At the PBE0-D3(BJ)//ωB97X-D3(BJ) level, NbF$_{5}$ + Si$_{2}$Cl$_{6}$ → Nb(SiCl$_{3}$)F$_{4}$ + SiCl$_{3}$F (silylation, gas phase) (remark: not checked against measurements) shows a 298 K reaction enthalpy of 23.5 kJ mol⁻¹.
At the r²SCAN+rVV10 level, P21/c Hf$_{0.5}$Zr$_{0.5}$O$_{2}$ with 12.5% of the cations replaced by Ce (clamped to the polar phase's (001) plane at 0% biaxial strain, in its own lowest orientation, one quasi-random Hf14Zr14Ce4O64 cell) shows an average dynamical charge of Ce, Born (transverse) of 5.54 e, an average dynamical charge of Hf, Born (transverse) of 5.24 e, an average dynamical charge of Zr, Born (transverse) of 5.32 e and an average dynamical charge of O, Born (transverse) of -2.66 e.
According to r²SCAN + Landauer transport, the Σ3 (112)[1-10] symmetric tilt grain boundary (coherent twin) in bcc W (remark: this method missed its lab check; may not be converged) has an areal resistance of 0.989 fΩ m², an average probability of electron reflection of 45.3 % and a G/A (Landauer) of 0.4580 ×10¹⁵ S/m².
According to B3LYP-D4/C-PCM with 12 explicit outer waters, aqueous [Ag(SO4)(H2O)3]⁻ (tetrahedral, singlet, ligand bound by 1 sulfuryl O; ligand, in any protonation state: sulfate) has a mean bond length from Ag to the ligand's sulfuryl O of 2.463 Å, an average Ag–O$_{w}$ bond distance of 2.423 angstrom, a number of solute–H···OH₂ hydrogen bonds to the outer waters of 4 and a number of hydrogen bonds donated to the solute by outer-shell water molecules of 6.
At the LC-ωPBE + transition-state theory with a kT/h prefactor level, an In dangling bond (backed by two As and two O) near the interface of Al2O3 on In-terminated InAs(001) (1.0 Å into the InAs from interface 1, the upper cation-terminated (001) face of InAs against Al2O3, total charge 0, reaction: In• + H2 → In-H + H) (remark: one path at one site in one model; the released atom ends up bonded, not free; may include a change elsewhere in the stack; a carrier stays in the bands, so the reacting atoms have another charge; not checked against measurements) shows an order of magnitude, log10(k/s⁻¹), of the forward rate with zero-point vibrational energy correction at 125 °C of -5.0, an order of magnitude, log10(k/s⁻¹), of the forward rate with zero-point vibrational energy correction at 400 °C of 2.5, a base-10 logarithm of the reverse rate constant (s⁻¹) including zero-point energy at 125 °C of -3.1 and a base-10 logarithm of the reverse rate constant (s⁻¹) including zero-point energy at 400 °C of 3.7.
According to LAK + Landauer transport, the W-doped Σ5 (001) twist grain boundary of bcc Mo (substituting for Mo, 2.01 solute atoms per nm²) (remark: the same calculation in r2SCAN missed its lab check on pure metals' clean boundaries; the solute hardly binds there; the solute's site lies off the boundary plane; may not be converged) has a segregation-induced change in GB specific resistance of 0.020 fΩ m², an areal resistance of 1.21 fΩ m², an average probability of electron reflection of 59.2 % and a G/A (Landauer) of 0.4884 ×10¹⁵ S/m².
According to DD-r²SCAN, the v$_\text{Ga}$ defect in monoclinic GaInO$_{4}$Zn [P2/m] (with its cations ordered, net spin 1 μB at charge -2 and 0 μB at charge -3) (remark: one charge is never the lowest (negative U); the same atoms are lower as another defect) has a triple acceptor level (2-/3-) above E$_{v}$ of 2.31 eV and a triple acceptor level (2-/3-) below E$_{c}$ of 1.78 eV.
According to HSE06 on r²SCAN+rVV10 geometries, a freestanding HfO$_{2}$ membrane with (001) faces and 2 cation layers, derived from the polar oIII polymorph (Pca2_1) (polar axis c, 1×2 cell, with 1 × (O²⁻ added on the positive face and O²⁻ taken off on the negative face) per 52 Å² cell, faces named by its polarization as cut) (remark: not checked against measurements; the film left that phase as it relaxed, and what it became depends on the search; the k-mesh can miss a band edge) has an ionisation energy E$_{I}$ on the P+ side of 8.94 eV, an ionisation energy at the polarisation's negative face of 8.94 eV, an electron affinity of the positive polar surface of 3.41 eV, an electron affinity (EA) on the face with negative polarisation charge of 3.41 eV and a calculated E$_{gap}$ (counting any surface states) of 5.5 eV.
At the ωB97M-V//ωB97X-D3(BJ) level, the gas-phase dissociation Nb(vinyl)Cl4⁻ → Nb(vinyl)Cl3 + Cl⁻ (remark: not checked against measurements) shows a 0 K dissociation energy of 2.42 eV.
At the transition-state theory on r²SCAN+rVV10 (no better than guessing on published processes) level, the initial uptake of MoCl5 after the inhibitor 3-hexyne (100 Pa; a layer with a one-molecule gap in each cell wherever it stays) on bare Mo(110) versus amorphous Ta2O5 with 4.7 OH per nm² (precursor at 10 Pa) (remark: this method missed its lab check on sticking probabilities; first steps on ideal surfaces, not a film's selectivity; one patch of a glass that a learned potential made; the slab has a lower form; this approach missed its lab check on selectivity; uptake on Mo(110) may be too high; uptake on Ta2O5 may be too high) shows a log10 of the uptake rate ratio of Mo(110) to Ta$_{2}$O$_{5}$ at 250 °C of 0.0, a log10 of the uptake rate ratio of Mo(110) to Ta$_{2}$O$_{5}$ at 400 °C of 0.0 and a log10 of the uptake rate ratio of Mo(110) to Ta$_{2}$O$_{5}$ at 550 °C of 0.0.
At the B2GP-PLYP-D3(BJ)//ωB97X-D3(BJ) level, the gas-phase dissociative ionization e⁻ + Sn(NMe2)4 → Sn(NMe2)3⁺ + NMe2 + 2 e⁻ (remark: not checked against measurements) shows a thermochemical reaction threshold ΔE(0 K) of 8.62 eV.
According to rev-vdW-DF2, atomic H adsorbed on Ni/Si-terminated NiSi(111) precovered with 1.9 (Cp) per nm² (1.54 nm² cell) has a nearest-neighbour H_ads–Si_surf distance of 1.51 angstrom.
At the PBEsol on HSE06 geometries level, the C$_\text{N}$ defect in w-AlN (charge 0, spin 1/2, about Cs symmetry, nucleus: Al with 4 N at 1.89 to 1.91 Å, 2.98 Å from the atom with the most spin) shows a ²⁷Al quadrupolar coupling constant of 2.76 MHz and a Voronoi spin population of the atom of 0.001 electrons.
At the ωB97M-V/SMD//B3LYP-D4 level, the oxidation of the Si–Ge bond in Si(OSiH$_{3}$)$_{2}$(GeH$_{3}$)-GeH$_{3}$ (a cluster model of native-oxide-covered SiGe) by aqueous peracetic acid (3 further explicit waters, etchant at 1 mol/L, multistep oxidation) (remark: this method missed its lab check; in ωB97M-V/SMD it lies below a neighboring minimum, so is no barrier from that side) shows a free energy of TS1 (Si–O formation with H transfer) relative to the isolated reactants at 25 °C of 60.7 kJ mol⁻¹.
At the RPBE level, a Ga DB (As_2O back-bonded) near Al$_{2}$O$_{3}$/GaAs(001) with Ga termination (0.8 Å into the GaAs from interface 1, the upper cation-terminated (001) face of GaAs against Al2O3, total charge 0, reaction: Ga-H → bare Ga + H in a nearby bond) (remark: one path at one site in one model; the bonds that change differ from those named; a higher saddle may be missing; not checked against measurements) shows a forward barrier height of 1.97 eV and an activation energy for the reverse reaction, E$_{a}$,r of 0.64 eV.
According to HSE06//r²SCAN+rVV10, GaAs (110) surface, bare before adsorption, with 3.0 × 10¹⁴ Cl atoms/cm² adsorbed (1.35 nm² cell) (remark: a rebuilt layer, which a real surface needn't reach; r2SCAN+rVV10 missed its lab check on level shifts) has an energy of the slab's highest occupied electronic state, with the vacuum level at zero of -6.03 eV and an E$_{LUMO}$ − E$_{vac}$ of the slab of -4.43 eV.
At the GGA-PBEsol level, the band of the bend of GeH bonded to three Ge (2 modes per cell) at the reacting site after the step Ge-H* + HfCl4 → Ge-HfCl3* + HCl on H-terminated Ge(100)-(2×1) (one H per dimer atom) (1.3 nm² cell) (remark: not checked against measurements; the product may have lower forms; rough, from few k-points) shows an IR intensity per cell summed over both in-plane directions of 1000 km/mol.
At the PBE0-D3(BJ)//ωB97X-D3(BJ) level, the gas-phase ligand exchange AlH(CH3)2 + BCl3 → AlH(CH3)Cl + BCl2CH3 (remark: not checked against measurements) shows a 298 K reaction enthalpy of -108.1 kJ mol⁻¹.
At the rev-vdW-DF2 level, the reaction CF3* → CF2* + F* on Ir(111) (remark: not checked against measurements) shows a ΔE$_{r}$ (each adsorbed species calculated separately) of 0.13 eV.
At the RPBE on r²SCAN geometries level, Al impurity in cubic HfN [Fm-3m] (rich limits set by the pure elements or spontaneous vacancies, ignoring other compounds) (remark: the same calculation in r2SCAN missed its lab check) shows an equilibrium E$_{a}$ for Hf-vacancy-assisted diffusion from the ground-state site, Hf-rich of 4.45 eV, a Hf-rich equilibrium activation enthalpy of diffusion via V_N, with its most stable site as the zero of energy of 5.69 eV, a N-rich equilibrium activation enthalpy of diffusion via V_Hf, with its most stable site as the zero of energy of 3.68 eV and an equilibrium E$_{a}$ for N-vacancy-assisted diffusion from the ground-state site, N-rich of 7.98 eV.
At the ωB97M-V/SMD//B3LYP-D4 level, the third transition state in the aqueous cleavage of the Si-Si bond of Si(SiH3)(CH3)(OH)-SiH3 (a cluster model of silicon with carbon) by HF2⁻ (3 further explicit waters, etchant at 1 mol/L, associative path; at this point: 3 H transfers) shows an IAO charge on the central Si atom of 1.44 e and a charge of the departing Si atom in the intrinsic atomic orbital basis of -0.06 e.
According to B2GP-PLYP-D3(BJ)//ωB97X-D3(BJ), the gas-phase dissociative ionization e⁻ + Ru(allyl)Cl(CO) → Ru(allyl)(CO) + Cl⁺ + 2 e⁻ (remark: not checked against measurements) has a thermochemical reaction threshold ΔE(0 K) of 17.00 eV.
At the transition-state theory on rev-vdW-DF2//r²SCAN+rVV10 level, the reaction Ru(tmm)(CO)3 → Ru(tmm)(CO)2* + CO (Ru(tmm)(CO)3 = tricarbonyl(trimethylenemethane)ruthenium) at a full inhibitor layer of tris(dimethylamino)(methyl)silane (bound by SiMe(NMe2)3 + H* → SiC5H15N2* + C2H7N; 0.7 per nm²) on methylated amorphous SiO$_{2}$ as a model for SiOCH, with 2.8 Si–CH$_{3}$ nm⁻² and 1.4 OH nm⁻² (1.45 nm² cell, gas at 10 Pa) (remark: not checked against measurements; one patch of a glass that a learned potential made; the slab may have a lower form; with estimated vibrations) shows an Arrhenius activation energy for reaction from the adsorbed state (250 °C) of 1.92 eV, a log10(k/s⁻¹) from the adsorbed state at 250 °C of -5.4, a log10(k_−1/s⁻¹) for the reverse step at 250 °C of 10.6, an Arrhenius activation energy of the gaseous product's desorption step, 250 °C of 0.19 eV, a 250 °C desorption rate constant of the gaseous product, as log10(k/s⁻¹) of 12.2 and a log10 of the reaction probability per surface collision at 250 °C of -19.3.
At the r²SCAN on HSE06 geometries level, the O$_\text{i}$ defect in hexagonal La$_{2}$O$_{3}$ [P-3m1] (charge -1, spin 1/2, about C2h symmetry, nucleus: La with 8 O at 2.35 to 2.85 Å, 2.65 Å from the atom with the most spin, mean of 4 alike) (remark: this charge is never the stable one) shows a Voronoi spin population of the atom of -0.005 electrons.
At the ωB97M-V//r²SCAN+rVV10 level, atomic Cl adsorbed on hydroxylated α-Al2O3(1-102), with 4.1 terminal OH and 4.1 bridging OH per nm² (coverage 0.82 per nm²) (remark: not checked against measurements) shows an adsorption energy (negative if bound) of -0.96 eV and an adsorption energy with respect to 1/2 Cl$_{2}$(g) of 0.29 eV.
According to ωB97X-D3(BJ), the transition state of the gas-phase reaction Hf(CH3)2Cp2 + B(OH)(OSiH3)2 → Hf(OB(OSiH3)2)(CH3)2Cp + CpH (singlet path; second reactant: a molecular model of boron's hydroxyl; surface modeled: silica) has a breaking hafnium–carbon bond distance of 2.62 angstrom, a Mayer bond order of the breaking Hf–C bond of 0.68, a breaking hydrogen–oxygen bond distance of 1.25 angstrom, a Mayer bond order of the breaking H–O bond of 0.32, a r_Hf–O (forming bond) of 2.15 angstrom and a forming-bond Hf-O Mayer BO of 0.47.
According to r²SCAN, (311) cleavage of cubic CaF$_{2}$ [Fm-3m] (fluorite-type structure, a corrugated cut whose sides interlock by 0.82 Å, with F outermost on both sides) (remark: this cut was chosen for its relaxed work, and a flat one may break fewer bonds; on a k-mesh that may miss the band edges) has a calculated energy gap E$_{g}$ with the separation across the cleavage plane rigidly increased by 1.05 Å of 6.22 eV, a calculated energy gap E$_{g}$ with the separation across the cleavage plane rigidly increased by 1.4 Å of 5.84 eV, a calculated energy gap E$_{g}$ with the separation across the cleavage plane rigidly increased by 1.9 Å of 5.60 eV, a calculated energy gap E$_{g}$ with the separation across the cleavage plane rigidly increased by 2.6 Å of 5.59 eV and a calculated energy gap E$_{g}$ with the separation across the cleavage plane rigidly increased by 3.6 Å of 5.74 eV.
According to harmonic transition-state theory on RPBE//rev-vdW-DF2, the reaction Al(CH3CH(CH2)CH3)* + H* → Al* + CH3CH(CH3)CH3* on Al-terminated RuAl(100) has a common logarithm of the rate constant of the back reaction in s⁻¹ per site, at 300 °C and unit coverages of -2.8.
According to PBE0-D3(BJ)/SMD//B3LYP-D4, Si(CH$_{3}$)$_{3}$–OSiH$_{3}$ + HF$_{2}$⁻(aq) (Si–O cleavage, low-k SiCOH cluster model) (3 further explicit waters, etchant at 1 mol/L, associative path) (remark: this method missed its lab check) has a Δ‡G at 25 °C (greatest increase from the reactants or any preceding local minimum) of 93.8 kJ mol⁻¹ and a base-10 logarithm of the per-bond Eyring rate in s⁻¹ at 25 °C and an etchant concentration of 1 mol L⁻¹ of -3.6.
At the HSE06 on r²SCAN geometries level, an H atom (neighbours Zn at 1.77 Å (which has 4 O), Zn at 1.90 Å (4 O), In at 2.10 Å (5 O); nearest O at 2.50 and 2.54 Å) at interstitial H (charge -1; as H on metal; nearest metals Zn at 1.8 Å, Zn at 1.9 Å, In at 2.1 Å, Zn at 2.9 Å and Zn at 3.0 Å) in indium zinc oxide (amorphous, 1 In per 3 Zn) (remark: such values missed their lab check, which had only other elements; a learned potential made the glass; usually not the lowest form at this charge; the sign means little, as η is near 1) shows a ²H NMR quadrupolar coupling parameter C_Q of 0.033 MHz and a η$_{Q}$ of 0.94.
At the r²SCAN+rVV10 on r²SCAN geometries level, cleavage along a (111) plane doped with Cr at Cu sites in cubic Cu [Fm-3m] (4.52 Cr per nm² or 1 per 4 primitive cells of the plane, neutral cell, cut between atomic planes 2.06 Å apart) (remark: not checked against measurements) shows a relaxed W$_{sep}$ (total for the two surfaces) of 3.66 J/m^2.
According to scalar-relativistic MP2, the Xe + Tl system (two neutral atoms in free space) (lowest electronic state found, head-on collision, by centre-of-mass energy) (remark: not checked against measurements; less sure, as one determinant describes the pair poorly) has an apsis of the collision at 1000 eV of 0.790 angstrom.